DFT results

With r²SCAN + SOC, we obtain for tetragonal LaFeO₄ in I4₁/amd a magneto-crystalline anisotropy energy density K_MCA of -2.84 MJ/m³, a magnetocrystalline energy of -1.6 meV per magnetic atom and a spin contribution to the magnetization of 0.39 T.